## Si$_2$N$_2$O (Cmc2$_1$), O-on-N antisite
DFT-r2SCAN results
remark: some electrons of O_N(-3) may be the host's own
charge-state transition level (-1/-3) referenced to the VBM: 5.52 eV

## LaPdIn (11$\bar{2}$1) (P$\bar{6}$2m), outermost layer PdIn, subsurface La
DFT-r2SCAN results
WF: 3.68 eV

## Mg$_3$TeSe$_2$ (Cc), native Mg interstitial, in the growth environment that most promotes this defect
r2SCAN+rVV10 with HSE06 band edges results
remark: further charges may be stable
formation energy (E$_F$ = E$_g$/2): 0.45 eV

## Sc$_4$As$_3$Te (10$\bar{1}$1) (P6$_3$/mmc), outermost layer Te, subsurface Sc, Sc, Sc, As, As, ScAs, Sc, Te, As and Sc
DFT-r2SCAN results
WF: 3.57 eV